Computed values

[r²SCAN] Hf2AsN in P63/mmc: energy of formation = -1.4 eV/atom
[r²SCAN] Ti₃CuGa₂ in P4/mmm: energy of formation = -0.4 eV/atom
[r²SCAN] Co₂RhSn₃ in Cmmm: energy of formation = -0.1 eV/atom
[r²SCAN] Sc2Mg2Ni3 in R-3m: energy of formation = -0.3 eV/atom
[r²SCAN] Co₂Ni₄Cu in R-3m: energy of formation = 0.0 eV/atom
[r²SCAN] Lu₂Zn₁₇ in P6₃/mmc: energy of formation = -0.2 eV/atom
[r²SCAN] Na₂Cd₂O₃ in P2₁/c: energy of formation = -1.3 eV/atom
[r²SCAN] MnGa₂S₄ in P-42m: energy of formation = -0.9 eV/atom
[r²SCAN+rVV10] K₂NaInBr₆ in P2₁/c: energy of formation = -1.6 eV/atom
[r²SCAN+rVV10] C₂H₆OS in P2₁/c: energy of formation = -0.3 eV/atom
[r²SCAN+rVV10] C14H8O3 in C2/c: energy of formation = -0.2 eV/atom
[r²SCAN] CaAg₄P₂ in R-3m: energy of formation = -0.3 eV/atom
[r²SCAN] Rh4ZnAl3 in Pmmm: energy of formation = -1.0 eV/atom
[r²SCAN] Sc2CoPtGa4 in Amm2: energy of formation = -0.7 eV/atom
[r²SCAN] Rb₆CuSi₂O₈ in P-1: energy of formation = -2.1 eV/atom
[r²SCAN] SrBi(CO₃)₂ in C2/c: energy of formation = -1.8 eV/atom
[r²SCAN+rVV10] C₁₇H₁₅CdNO₆ in C2/c: energy of formation = -0.3 eV/atom
[r²SCAN] Ca₃Ga₈ in Immm: energy of formation = -0.5 eV/atom
[r²SCAN+rVV10] Tl₈PaSe₆ in R-3: energy of formation = -0.7 eV/atom
[r²SCAN] Mg2Zn3 in Cmce: energy of formation = -0.1 eV/atom
[r²SCAN] La₂AgSn₃ in Fmmm: energy of formation = -0.7 eV/atom
[r²SCAN] PdAg in Fd-3m: energy of formation = -0.1 eV/atom
[r²SCAN] Y₃Pd₃Cu in Imm2: energy of formation = -0.7 eV/atom
[r²SCAN] Nd₂Mn₃Sb₄S₁₂ in P-1: energy of formation = -1.0 eV/atom